Computed values

Crystal  System  Method  Remark  Total IR int. of their str. modes (before step, out-of-plane E-field) [km/mol]
Si(100)-(2×1) with the dangling bond of each dimer atom saturated by H  those unreacted Si-H bonds that were held in place (7 per cell) around the step Si-H* + Hf(NEtMe)4 → Si-NEtMe* + HfH(NEtMe)3, 1.2 nm² surface cell  finite-field PBEsol  not checked against measurements; each bond is taken as a local mode  95
a-SiO2 (4.1 OH/nm²)  those unreacted O-H bonds that were held in place (2 per cell) around the step O-H* + SiMe3(NEt2) → O-SiMe2(NEt2)* + CH4, 1.5 nm² surface cell  finite-field PBEsol  not checked against measurements; one small patch, and a learned potential made the glass; each bond is taken as a local mode  22